First-principles data

[vdW-DF2] Al7P4As3 (space group Cm, No. 8), neutral vacant Al site (VAl) (site 1 of 7), 42-atom supercell, referenced to the pure elements (remark: doubtful: it includes the strain energy of another functional's geometry): formation energy = 4.42 eV
[r2SCAN] MnRh4NiGa2 (space group P4/mmm, No. 123): density of states within about 0.4 eV of the Fermi level = 0.459 states/eV per atom, spin polarisation near the Fermi level = -30.31 %, largest spin moment on one atom = 3.945 μB
[r²SCAN+SOC] SrMgAg (space group P4/nmm), (100) surface, 9.1 Å film: density of states within about 0.2 eV of the Fermi level = 0.533 states/eV per atom
[HSE06+D3(BJ)] In3Se4 (space group R-3m, No. 166) (remark: doubtful: it includes the strain energy of another functional's geometry): formation energy = -0.61 eV/atom
[r²SCAN+rVV10] MnSn4Te5(110) slab (space group I4, No. 79), 13.8 Å thick film (remark: not the ground state): magnetic moment = 0.50 μB/atom
[r2SCAN] Y3CuAl5, (10-10) film, about 12 Å thick (on the ordered crystal's own axes), with La for the outermost Y: work function = 2.82 eV
[PBEsol] CuGaCl2I2 (space group P1, No. 1), Se substituting for Cl (SeCl) (site 1 of 2), 1 out of 12: substitution energy = 1.70 eV
[HLE17] Sc4SnSbTe2 (space group P2/m, No. 10): density of states within about 0.4 eV of the Fermi level = 0.526 states/eV per atom
[HSE06] Y2SiSe(110) slab (space group I41/amd, No. 141), 8.1 Å thick film (remark: doubtful: it includes the strain energy of another functional's geometry): surface energy = 1.33 J/m2
[PBEsol] PuOF (plutonium(III) oxyfluoride) (space group P4/nmm, No. 129), (100) slab, 9.8 Å thick film: mean distance to the nearest neighbour = 2.306 Å, distance between the film's outermost nuclei = 7.720 Å, shortest distance between two atoms = 2.192 Å
[r²SCAN+rVV10] WCrCo2 (space group P4/mmm, No. 123), neutral vacant Cr site (VCr), 32-atom supercell, referenced to the pure elements: formation energy = 2.18 eV
[r2SCAN] NaLiCa2In2F12 (space group P3, No. 143): volume = 11.3 Å³/atom
[r²SCAN+D3(BJ)] ordered Bi4Se2.5S0.5 (space group C2/m, No. 12): density of states within about 0.4 eV of the Fermi level = 0.143 states/eV per atom
[r2SCAN] Ra2CaSeO6(110) slab (space group Fm-3m, No. 225), 5.9 Å thick film: calculated smallest direct gap = 2.045 eV
[r2SCAN] La2IrPd (space group Fm-3m, No. 225), Ni substituting for Ir (NiIr), 1 out of 8: density of states within about 0.4 eV of the Fermi level = 0.584 states/eV per atom
[r2SCAN] RuFeSi (space group Cmcm, No. 63): magnetic moment = 0.92 μB/atom